DFT results

At the HSE06 (partly with r2SCAN force constants) + T-matrix and Boltzmann transport level, Fe$_{Si}$ in 4H-CSi in P6$_{3}$mc (4H polytype, hexagonal Si site, neutral charge state, defect concentration 1 × 10²⁰ cm⁻³, orientationally averaged) (remark: the same calculation in r2SCAN missed its lab check; from a small supercell, whose images affect the defect strongly) shows a lattice thermal conductivity at 200 K of 488 W/(m K), a lattice thermal conductivity at 400 K of 190 W/(m K) and a lattice thermal conductivity at 600 K of 123 W/(m K).